monoclinic ordered Hf0.5Ti2.5WC4 [C2/m], neutral titanium-site vacancy (site 1 of 3), supercell size: 32 atoms, reference: pure elements; PET-OMat-S (machine-learned potential); formation enthalpy: 6.44 eV
monoclinic LiH2N [C2], neutral lithium-site vacancy (14-fold site), supercell size: 32 atoms, reference: pure elements; DFT-PBE; formation enthalpy: 3.25 eV
trigonal ordered Sn0.5Ge0.25Si0.25 [P3m1], neutral germanium-site vacancy (next to 4 Si), supercell size: 32 atoms, reference: pure elements; rev-vdW-DF2; formation enthalpy: 1.46 eV
CaF2-type platinum dialuminide, neutral aluminum-site vacancy, Al-rich limit, 48-atom supercell; rev-vdW-DF2 (remark: doubtful: it includes the strain energy of another functional's geometry); formation enthalpy: 2.38 eV
HfTiO4 [P-421m], neutral O interstitial, 24-atom cell, from the pure elements; DFT-PBE; formation enthalpy: 1.43 eV
monoclinic Li3FeCo2O6 (lithium iron cobalt oxide) [C2/m], neutral oxygen-site vacancy (next to 2 Co, 1 Fe and 3 Li), supercell size: 36 atoms, reference: pure elements; DFT-PBEsol; formation enthalpy: 2.96 eV
CuPt-ordered GaAlAs2 [R3m], neutral F interstitial, 28-atom cell, from the pure elements; PET-MAD-S 1.6 (machine-learned potential); formation enthalpy: -2.74 eV
HfSeTe [P3m1], neutral O interstitial, 27-atom cell, from the pure elements; PBE+D3(BJ) (remark: doubtful); formation enthalpy: -1.92 eV
orthorhombic RhIrO4 (rhodium iridium oxide) [Cmmm], neutral iridium-on-rhodium antisite defect, supercell size: 24 atoms, reference: pure elements; MACE-MPA-0 (machine-learned potential); formation enthalpy: 0.05 eV
cubic ordered AlAs0.25P0.75 [P-43m], neutral aluminum-on-phosphorus antisite defect, supercell size: 32 atoms, reference: pure elements; MACE-MPA-0 (machine-learned potential); formation enthalpy: 3.02 eV
rhombohedral Zr3Te2S [R32], neutral tellurium-site vacancy, supercell size: 24 atoms, reference: pure elements; DFT-PBE (remark: doubtful: the reference from which the result counts may be unsound); formation enthalpy: 3.61 eV
Mg2SnSiO6 [R3], neutral Si-on-Mg antisite (site 2 of 2), 40-atom cell, from the pure elements; DFT (LDA) (remark: doubtful: it includes the strain energy of another functional's geometry); formation enthalpy: 4.93 eV
SrPd2As2 [I4/mmm], neutral As-on-Pd antisite, 25-atom cell, from the pure elements; SevenNet-l3i5 (machine-learned potential) (remark: doubtful: the cell's symmetry or starting geometry may have kept it from a lower structure); formation enthalpy: 1.61 eV
trigonal GaIn2P2As [P3m1], neutral gallium-site vacancy, supercell size: 24 atoms, reference: pure elements; DFT-PBEsol (remark: doubtful: it includes the strain energy of another functional's geometry); formation enthalpy: 3.19 eV
tetragonal intermetallic RhCuAl4 [I422], neutral copper-site vacancy, supercell size: 24 atoms, reference: pure elements; TPSS (remark: doubtful: it includes the strain energy of another functional's geometry); formation enthalpy: 1.28 eV
zincblende aluminium nitride, neutral interstitial nitrogen, Al-rich limit, 54-atom supercell; MACE-MPA-0 (machine-learned potential); formation enthalpy: 7.24 eV